According to r²SCAN, ZnO [P63mc] (wurtzite structure, under a constant hydrostatic tension of 2 GPa, in shear on (0001) along [1-100], other stresses relaxed, stress and strain counted from the hydrostatic state) (remark: on a k-mesh that may miss the band edges) has a calculated E$_g$ at 0% strain in shear of 1.21 eV, a calculated E$_g$ at 1.4% strain in shear of 1.21 eV, a calculated E$_g$ at 3.5% strain in shear of 1.19 eV, a calculated E$_g$ at 7% strain in shear of 1.15 eV, a calculated E$_g$ at 10.5% strain in shear of 1.11 eV and a calculated E$_g$ at 14% strain in shear of 1.08 eV. At the r²SCAN level, cleavage fracture on (10$\bar{1}$0) planes in gallium monophosphide [P6$_3$mc] (wurtzite phase, interplanar distance 2.22 Å at the cut, each surface terminated by Ga and P) (remark: on a k-mesh that may miss the band edges) shows a calculated energy gap E$_g$ with the separation across the cleavage plane rigidly increased by 0.15 Å of 1.66 eV, a calculated energy gap E$_g$ with the separation across the cleavage plane rigidly increased by 0.3 Å of 1.57 eV, a calculated energy gap E$_g$ with the separation across the cleavage plane rigidly increased by 0.45 Å of 1.45 eV, a calculated energy gap E$_g$ with the separation across the cleavage plane rigidly increased by 0.55 Å of 1.35 eV, a calculated energy gap E$_g$ with the separation across the cleavage plane rigidly increased by 0.6 Å of 1.30 eV and a calculated energy gap E$_g$ with the separation across the cleavage plane rigidly increased by 0.8 Å of 1.10 eV.